r²SCAN+rVV10 run on CaS(100) [Fm-3m]/BaO(100) [Fm-3m] interface, lattice match 2 finished: W_sep = 0.426 J/m², smallest cross-interface atomic separation = 2.24 Å, interfacial dipole shift = 1.20 eV
r²SCAN+rVV10 run on TaB₂(10-11) [P6/mmm]/ZnS(110) [F-43m] interface (remark: this method failed a lab check: work of separation) finished: W_sep = 0.903 J/m²
r²SCAN+rVV10 run on P42/mnm RuO2(100) on Pm-3m Sc3InN(110), fit 2 finished: W_sep = 4.55 J/m², smallest cross-interface atomic separation = 2.01 Å, contact potential difference Φ(RuO₂) − Φ(Sc₃InN) = 2.92 eV
r²SCAN+rVV10 run on BeO(10-10) [P6₃mc]/CsO(011) [Immm] interface finished: W_sep = 0.227 J/m², smallest cross-interface atomic separation = 3.23 Å, interfacial dipole shift = 0.520 eV